DFT results

According to GGA-PBE, PbS3Zr (#62) has a formation energy of -1.2 eV per atom.